At the optB88-vdW//rev-vdW-DF2 level, the reaction Mo(PhEt)2* → Mo(PhEt)* + PhEt* on Mo(110) precovered with 9.1 H per nm² (1.75 nm² cell, PhEt: ethylbenzene) (remark: the same calculation in rev-vdW-DF2 missed its lab check on clean surfaces' barriers; the path may rise further; any barrier to entering the layer is left out; only an estimate, as no saddle converged) shows an energy of the transition state relative to the gas-phase reactant of -0.58 eV.
According to rev-vdW-DF2, the reaction Al(Me-amd)(CH3)2* → Al(CH3)2* + Me-amd* on Ru(0001) (Me-amd: N,N'-dimethylacetamidinate) (remark: this method missed its lab check) has an energy of the transition state relative to the gas-phase reactant of -2.29 eV.